Computed values

When tetragonal MgZnSiAl2 (I4mm, #107) (+3% strain along [110], no Poisson relaxation) is calculated with PBEsol (remark: doubtful), the refractive index at 193 nm is 0.293.